BaHgSe (P63/mmc, no. 194) by r2SCAN+rVV10 => density 7.46 g/cm³, energy above competing phases 99 meV/atom, cohesive energy 3.39 eV/atom
MgO6PdY2 (P21/c, no. 14), neutral Vac(O) by r²SCAN => change of the net moment by a vacancy 0.00 μB
Y3Ru2In (Cmcm), (110) surface by RPBE => adsorption energy of whole N2 in RPBE -0.93 eV
Cs2S3Ta2Te3 (Amm2, no. 38) by r2SCAN+rVV10 => density 5.86 g/cm³, energy above competing phases 70 meV/atom, cohesive energy 4.55 eV/atom, states at Fermi level 0.32 per eV per atom
AlCaLaSi (Amm2, no. 38), (001) face by PBEsol => surface energy 0.62 J/m²
MgMoO4 (P-1, no. 2) by the RPA on formation and cohesion (on r2SCAN's orbitals) => formation energy by the RPA -2.37 eV per atom, cohesive energy by the RPA 5.29 eV per atom; vs observed: MgMoO4 (C2/m): formation enthalpy -1400.8 kJ/mol (298 K)
Ti3ZnC2 (P63/mmc) by r²SCAN => formation energy -0.78 eV per atom
C13O2Sr2 (P321, no. 150) by r2SCAN+rVV10 => density 2.93 g/cm³, energy above competing phases 102 meV/atom, cohesive energy 7.07 eV/atom, states at Fermi level 0.06 per eV per atom
BaNi3O7 (R-3) by r2SCAN+U => bulk modulus 98 GPa
Fe3Ge (Fm-3m), (311) surface by r²SCAN => surface energy 1.77 J/m²
MoO6Te (P21/c, no. 14) by r2SCANh => volume 12.0 Å³ per atom
IrMgRuV (F-43m, no. 216) by r²SCAN => density 11.07 g/cm³, energy above competing phases -8 meV/atom, cohesive energy 5.40 eV/atom, states at Fermi level 0.09 per eV per atom
BeMgSe5Zn3 (P3m1, no. 156) by r²SCAN => volume 21.7 Å³ per atom
Bi2C2Th3 (R-3m, no. 166) by r2SCAN+D4 => volume 25.8 Å³ per atom
Li8Ge2TeSe7 (Pm) by r2SCAN+rVV10 => volume 23.1 Å³ per atom
Se2Si3TeZr3 (P4/nmm, no. 129) by r2SCAN+rVV10 => formation energy -1.13 eV per atom
BeCsNbSe4 (I-4, no. 82), (310) face by r²SCAN (remark: may be polar) => surface energy 0.17 J/m²
Ca9Mg4Sb9 (Pbam) by r²SCAN => bulk modulus 39 GPa
Ce2ThCmO8 (P4/mmm), (111) surface by r²SCAN => adsorption energy of H by the try's functional -2.07 eV
MgO6Ta2 (R3, no. 146) by r²SCAN => density 7.36 g/cm³, energy above competing phases 58 meV/atom, cohesive energy 6.91 eV/atom
AlGa3Ni3Pt (R3, no. 146), (10-11) face, spin polarisation off by r²SCAN => surface energy 1.52 J/m²
Na5Ir8B8 (I4/mmm), (001) surface by r2SCAN+rVV10 => work function 2.51 eV
K2Pb2O3 (I213) by HSE06 => theoretical least direct gap 2.50 eV, theoretical band gap with spin-orbit coupling 1.82 eV, density 5.80 g/cm³, energy above competing phases -54 meV/atom; vs observed: density 5.98 g/cm³ (cubic)
La2Mo3O12 (C2/c, no. 15), Cu(i) by r2SCAN, against HSE06's band edges => defect's donor level, below the conduction-band bottom 0.77 eV, defect's deepest level, from the nearer band edge 2.41 eV, defect's acceptor level, above the valence-band top 4.46 eV